Relaxed structures from a DFT study of acetic acid adsorbed on GaN(0001), with three F for every four top Ga atoms

They can include metastable forms and reference structures, such as a clean host or a free molecule. Learned potentials proposed many of the starting structures, and made any amorphous part.

A slab (C2F9Ga48H13N48O2), relaxed in r2SCAN+rVV10 with the first 57 atoms held:
122
Lattice="11.0056 0 0 -5.5028 9.5311 0 0 0 32" pbc="T T F"
H 1.827 0.012 5
H -0.903 1.589 5
H 1.827 3.165 5
H 7.33 3.189 5
H 4.599 4.766 5
H 7.33 6.342 5
H 1.827 6.366 5
H -0.903 7.943 5
H 1.827 9.519 5
N 7.339 0.003 6.02
N 4.586 1.589 5.953
N 10.085 1.589 6.02
N 1.836 3.18 6.02
N 7.339 3.174 6.02
N -0.917 4.766 5.953
N 4.582 4.766 6.02
N -3.667 6.357 6.02
N 1.836 6.351 6.02
N -0.921 7.943 6.02
N 4.586 7.943 5.953
N -3.667 9.528 6.02
Ga 3.708 0.068 6.603
Ga 0.917 1.589 6.64
Ga 6.341 1.589 6.603
Ga 3.708 3.109 6.603
Ga -1.795 3.245 6.603
Ga 0.839 4.766 6.603
Ga 6.42 4.766 6.64
Ga -1.795 6.286 6.603
Ga 3.708 6.422 6.603
Ga 0.917 7.943 6.64
Ga 6.341 7.943 6.603
Ga 3.708 9.463 6.603
N 3.668 0 8.559
N 9.171 0 8.559
N 0.917 1.589 8.559
N 6.42 1.589 8.559
N -1.834 3.177 8.559
N 3.668 3.177 8.559
N 0.917 4.766 8.559
N 6.42 4.766 8.559
N -1.834 6.354 8.559
N 3.668 6.354 8.559
N -4.586 7.943 8.559
N 0.917 7.943 8.559
Ga 1.834 0 9.197
Ga 7.337 0 9.197
Ga -0.917 1.589 9.197
Ga 4.586 1.589 9.197
Ga 1.834 3.177 9.197
Ga 7.337 3.177 9.197
Ga -0.917 4.766 9.197
Ga 4.586 4.766 9.197
Ga -3.668 6.354 9.197
Ga 1.834 6.354 9.197
Ga -0.917 7.943 9.197
Ga 4.586 7.943 9.197
N 1.837 0.016 11.139
N 4.582 1.587 11.145
N 1.844 3.164 11.13
N -0.941 4.757 11.127
N 4.601 4.782 11.12
N 1.833 6.348 11.135
N -3.669 6.363 11.134
N -0.897 7.936 11.146
N 4.57 7.958 11.135
N -0.893 1.592 11.155
N 7.329 3.16 11.151
N 1.818 9.526 11.165
Ga 0.899 4.744 11.732
Ga 9.162 0.021 11.801
Ga 0.938 1.598 11.842
Ga 6.399 1.581 11.835
Ga 3.685 3.2 11.757
Ga 9.167 3.165 11.807
Ga 6.428 4.763 11.774
Ga -1.829 6.353 11.778
Ga 3.672 6.359 11.768
Ga 0.929 7.921 11.834
Ga -4.598 7.965 11.751
Ga -1.831 9.518 11.782
N 0.863 4.699 13.632
N 9.152 0.04 13.739
N 9.155 3.152 13.749
N 3.731 3.256 13.68
N 6.44 4.787 13.707
N -1.843 6.349 13.727
N 3.674 6.368 13.714
N -4.61 7.985 13.68
N -1.819 9.486 13.718
N 0.988 1.613 13.83
N 6.356 1.575 13.817
N 0.955 7.855 13.817
Ga -3.675 6.396 14.217
Ga 4.48 1.599 14.34
Ga 1.855 6.187 14.296
Ga 4.552 7.983 14.315
Ga -0.898 1.598 14.421
Ga 1.938 3.244 14.396
Ga 7.325 3.174 14.393
Ga -0.937 4.74 14.354
Ga 4.617 4.819 14.373
Ga -0.894 7.907 14.404
Ga -3.625 9.519 14.393
Ga 1.827 9.512 14.435
F 2.384 4.755 15.648
F 3.246 1.765 15.746
F 7.294 3.402 16.136
F -0.669 4.915 16.082
F 5.075 5.13 16.142
F 4.552 7.903 16.093
F -1.112 7.972 16.149
F -0.686 1.539 16.163
O 6.944 6.629 16.173
O -3.764 8.859 16.238
F 1.744 9.48 16.183
H 6.136 5.933 16.365
C -4.147 7.828 16.794
C 6.43 7.806 18.202
H 5.745 6.984 18.394
H -5.026 8.763 18.45
H -3.672 7.662 18.804

A slab (C2F9Ga48H13N48O2), relaxed in r2SCAN+rVV10 with the first 57 atoms held:
122
Lattice="11.0056 0 0 -5.5028 9.5311 0 0 0 32" pbc="T T F"
H 1.827 0.012 5
H -0.903 1.589 5
H 1.827 3.165 5
H 7.33 3.189 5
H 4.599 4.766 5
H 7.33 6.342 5
H 1.827 6.366 5
H -0.903 7.943 5
H 1.827 9.519 5
N 7.339 0.003 6.02
N 4.586 1.589 5.953
N 10.085 1.589 6.02
N 1.836 3.18 6.02
N 7.339 3.174 6.02
N -0.917 4.766 5.953
N 4.582 4.766 6.02
N -3.667 6.357 6.02
N 1.836 6.351 6.02
N -0.921 7.943 6.02
N 4.586 7.943 5.953
N -3.667 9.528 6.02
Ga 3.708 0.068 6.603
Ga 0.917 1.589 6.64
Ga 6.341 1.589 6.603
Ga 3.708 3.109 6.603
Ga -1.795 3.245 6.603
Ga 0.839 4.766 6.603
Ga 6.42 4.766 6.64
Ga -1.795 6.286 6.603
Ga 3.708 6.422 6.603
Ga 0.917 7.943 6.64
Ga 6.341 7.943 6.603
Ga 3.708 9.463 6.603
N 3.668 0 8.559
N 9.171 0 8.559
N 0.917 1.589 8.559
N 6.42 1.589 8.559
N -1.834 3.177 8.559
N 3.668 3.177 8.559
N 0.917 4.766 8.559
N 6.42 4.766 8.559
N -1.834 6.354 8.559
N 3.668 6.354 8.559
N -4.586 7.943 8.559
N 0.917 7.943 8.559
Ga 1.834 0 9.197
Ga 7.337 0 9.197
Ga -0.917 1.589 9.197
Ga 4.586 1.589 9.197
Ga 1.834 3.177 9.197
Ga 7.337 3.177 9.197
Ga -0.917 4.766 9.197
Ga 4.586 4.766 9.197
Ga -3.668 6.354 9.197
Ga 1.834 6.354 9.197
Ga -0.917 7.943 9.197
Ga 4.586 7.943 9.197
N 1.842 0.022 11.12
N 4.607 1.583 11.135
N 1.842 3.181 11.134
N -0.912 4.741 11.127
N 4.599 4.776 11.139
N 1.818 6.368 11.146
N 7.321 6.357 11.129
N -0.921 7.939 11.136
N 4.586 7.939 11.145
N 10.077 1.573 11.151
N 7.329 3.2 11.155
N 1.838 9.515 11.165
Ga -1.844 6.327 11.732
Ga 3.671 0.006 11.768
Ga 0.911 1.594 11.775
Ga 6.443 1.591 11.801
Ga 3.694 3.177 11.751
Ga 9.164 3.168 11.807
Ga 0.914 4.77 11.778
Ga 6.418 4.789 11.841
Ga 3.656 6.351 11.782
Ga 0.893 7.943 11.835
Ga -4.573 7.969 11.757
Ga 3.673 9.51 11.835
N -1.865 6.274 13.632
N 3.678 0.013 13.715
N 0.926 1.617 13.707
N 6.465 1.592 13.74
N 3.717 3.178 13.681
N 9.159 3.151 13.749
N 0.918 4.756 13.727
N 3.623 6.345 13.719
N -4.547 8.037 13.68
N 6.407 4.84 13.829
N 0.823 7.931 13.818
N 3.689 9.469 13.818
Ga 1.873 3.192 14.216
Ga 4.638 1.58 14.315
Ga -1.073 7.877 14.297
Ga 4.649 7.857 14.339
Ga 1.866 0.054 14.375
Ga 10.093 1.577 14.394
Ga 7.338 3.199 14.421
Ga -0.929 4.736 14.354
Ga 4.554 4.797 14.39
Ga 1.793 6.356 14.404
Ga -3.662 6.479 14.396
Ga 1.823 9.516 14.435
F -2.572 7.622 15.648
F 5.415 6.871 15.745
F 1.907 0.606 16.141
F 4.571 1.55 16.094
F -0.701 1.67 16.136
F -0.913 5.058 16.082
F 1.959 6.197 16.149
O 2.272 2.981 16.176
F 7.185 3.359 16.163
O 4.054 4.353 16.239
F 1.834 9.43 16.183
H 2.074 1.943 16.374
C 3.356 3.506 16.796
C 3.551 3.121 18.203
H 3.2 2.108 18.385
H 4.601 3.228 18.459
H 2.955 3.814 18.807

A slab (C2F9Ga48H13N48O2), relaxed in r2SCAN+rVV10 with the first 57 atoms held:
122
Lattice="11.0056 0 0 -5.5028 9.5311 0 0 0 32" pbc="T T F"
H 1.827 0.012 5
H -0.903 1.589 5
H 1.827 3.165 5
H 7.33 3.189 5
H 4.599 4.766 5
H 7.33 6.342 5
H 1.827 6.366 5
H -0.903 7.943 5
H 1.827 9.519 5
N 7.339 0.003 6.02
N 4.586 1.589 5.953
N 10.085 1.589 6.02
N 1.836 3.18 6.02
N 7.339 3.174 6.02
N -0.917 4.766 5.953
N 4.582 4.766 6.02
N -3.667 6.357 6.02
N 1.836 6.351 6.02
N -0.921 7.943 6.02
N 4.586 7.943 5.953
N -3.667 9.528 6.02
Ga 3.708 0.068 6.603
Ga 0.917 1.589 6.64
Ga 6.341 1.589 6.603
Ga 3.708 3.109 6.603
Ga -1.795 3.245 6.603
Ga 0.839 4.766 6.603
Ga 6.42 4.766 6.64
Ga -1.795 6.286 6.603
Ga 3.708 6.422 6.603
Ga 0.917 7.943 6.64
Ga 6.341 7.943 6.603
Ga 3.708 9.463 6.603
N 3.668 0 8.559
N 9.171 0 8.559
N 0.917 1.589 8.559
N 6.42 1.589 8.559
N -1.834 3.177 8.559
N 3.668 3.177 8.559
N 0.917 4.766 8.559
N 6.42 4.766 8.559
N -1.834 6.354 8.559
N 3.668 6.354 8.559
N -4.586 7.943 8.559
N 0.917 7.943 8.559
Ga 1.834 0 9.197
Ga 7.337 0 9.197
Ga -0.917 1.589 9.197
Ga 4.586 1.589 9.197
Ga 1.834 3.177 9.197
Ga 7.337 3.177 9.197
Ga -0.917 4.766 9.197
Ga 4.586 4.766 9.197
Ga -3.668 6.354 9.197
Ga 1.834 6.354 9.197
Ga -0.917 7.943 9.197
Ga 4.586 7.943 9.197
N 4.607 1.602 11.144
N 7.355 3.182 11.147
N -0.903 4.759 11.124
N 4.56 4.768 11.124
N 7.317 6.349 11.103
N 1.82 6.365 11.149
N -0.903 7.945 11.116
N 4.577 7.952 11.143
N -3.661 9.522 11.149
N 7.326 0.006 11.169
N -0.902 1.581 11.165
N 1.821 3.156 11.156
Ga 6.394 4.769 11.735
Ga -1.843 6.355 11.695
Ga 3.698 0.001 11.761
Ga 9.163 0.002 11.825
Ga 0.928 1.56 11.842
Ga 6.433 1.61 11.831
Ga -1.805 3.185 11.796
Ga 3.661 3.174 11.792
Ga 0.922 4.764 11.795
Ga 3.656 6.365 11.79
Ga 0.903 7.949 11.835
Ga 6.412 7.926 11.773
N 6.35 4.786 13.648
N -1.881 6.346 13.577
N 3.653 3.174 13.729
N 0.919 4.745 13.746
N 3.634 6.372 13.724
N 6.415 7.881 13.719
N -1.751 9.526 13.681
N 9.156 0.003 13.775
N 0.966 1.491 13.845
N 6.462 1.678 13.823
N -1.766 3.208 13.761
N 0.87 7.95 13.805
Ga 7.401 3.326 14.29
Ga 4.544 4.777 14.334
Ga 7.369 6.289 14.31
Ga -3.552 9.38 14.304
Ga 7.322 0.019 14.435
Ga -0.906 1.568 14.433
Ga 4.595 1.605 14.383
Ga 1.84 3.146 14.373
Ga -0.925 4.874 14.356
Ga 1.802 6.349 14.383
Ga -1.002 7.848 14.387
Ga 4.576 7.934 14.382
F 7.986 4.827 15.609
F -2.665 8.051 15.611
F -0.455 6.186 15.697
F 4.231 1.437 16.1
F 4.681 4.803 16.097
F 4.933 8.039 16.113
F 7.16 0.07 16.188
F -1.028 1.817 16.169
F 1.72 3.389 16.15
O 2.257 6.679 16.171
H 2.024 4.518 17.153
C 2.38 6.388 17.388
O 2.198 5.208 17.858
H 3.818 7.685 18.13
H 2.204 8.35 18.123
C 2.771 7.446 18.34
H 2.655 7.112 19.366

A slab (F9Ga48H9N48), relaxed in r2SCAN+rVV10 with the first 57 atoms held:
114
Lattice="11.0056 0 0 -5.5028 9.5311 0 0 0 28" pbc="T T F"
H 1.827 0.012 5
H -0.903 1.589 5
H 1.827 3.165 5
H 7.33 3.189 5
H 4.599 4.766 5
H 7.33 6.342 5
H 1.827 6.366 5
H -0.903 7.943 5
H 1.827 9.519 5
N 7.339 0.003 6.02
N 4.586 1.589 5.953
N 10.085 1.589 6.02
N 1.836 3.18 6.02
N 7.339 3.174 6.02
N -0.917 4.766 5.953
N 4.582 4.766 6.02
N -3.667 6.357 6.02
N 1.836 6.351 6.02
N -0.921 7.943 6.02
N 4.586 7.943 5.953
N -3.667 9.528 6.02
Ga 3.708 0.068 6.603
Ga 0.917 1.589 6.64
Ga 6.341 1.589 6.603
Ga 3.708 3.109 6.603
Ga -1.795 3.245 6.603
Ga 0.839 4.766 6.603
Ga 6.42 4.766 6.64
Ga -1.795 6.286 6.603
Ga 3.708 6.422 6.603
Ga 0.917 7.943 6.64
Ga 6.341 7.943 6.603
Ga 3.708 9.463 6.603
N 3.668 0 8.559
N 9.171 0 8.559
N 0.917 1.589 8.559
N 6.42 1.589 8.559
N -1.834 3.177 8.559
N 3.668 3.177 8.559
N 0.917 4.766 8.559
N 6.42 4.766 8.559
N -1.834 6.354 8.559
N 3.668 6.354 8.559
N -4.586 7.943 8.559
N 0.917 7.943 8.559
Ga 1.834 0 9.197
Ga 7.337 0 9.197
Ga -0.917 1.589 9.197
Ga 4.586 1.589 9.197
Ga 1.834 3.177 9.197
Ga 7.337 3.177 9.197
Ga -0.917 4.766 9.197
Ga 4.586 4.766 9.197
Ga -3.668 6.354 9.197
Ga 1.834 6.354 9.197
Ga -0.917 7.943 9.197
Ga 4.586 7.943 9.197
N -0.912 1.589 11.15
N 1.862 3.183 11.115
N -0.925 4.736 11.117
N 4.586 4.768 11.15
N 7.314 6.33 11.115
N 1.811 6.378 11.116
N -0.916 7.941 11.15
N 4.578 7.972 11.117
N -3.641 9.525 11.116
N 4.584 1.589 11.187
N 7.336 3.18 11.185
N 1.834 9.528 11.185
Ga 0.948 1.589 11.723
Ga 0.917 4.766 11.712
Ga -1.849 6.327 11.717
Ga 3.653 6.381 11.717
Ga -4.586 7.943 11.712
Ga 9.181 0.011 11.839
Ga -1.824 3.166 11.839
Ga 3.673 3.192 11.84
Ga 6.405 4.769 11.845
Ga 0.902 7.94 11.846
Ga -1.83 9.517 11.839
Ga 6.42 1.589 11.852
N 1.042 1.589 13.613
N 0.917 4.766 13.611
N -1.897 6.247 13.608
N 3.605 6.462 13.609
N -4.585 7.943 13.611
N 9.222 0.029 13.833
N 6.419 1.589 13.828
N -1.784 3.148 13.833
N 3.667 3.237 13.834
N 6.369 4.795 13.837
N 0.866 7.913 13.838
N -1.836 9.472 13.833
Ga 1.784 3.223 14.329
Ga -0.854 4.786 14.325
Ga 1.82 6.288 14.327
Ga -3.682 6.42 14.327
Ga 4.649 7.922 14.325
Ga -3.719 9.486 14.328
Ga -0.707 1.589 14.41
Ga 4.564 1.589 14.43
Ga 7.347 3.194 14.434
Ga 4.479 4.949 14.41
Ga -1.024 7.759 14.41
Ga 1.845 9.514 14.433
F 0.361 0.154 15.657
F 0.361 3.025 15.657
F 2.704 5.157 15.656
F -0.319 6.114 15.656
F 5.184 6.591 15.656
F -2.798 7.551 15.657
F 4.259 1.588 16.17
F 7.501 3.455 16.173
F 1.995 9.26 16.174
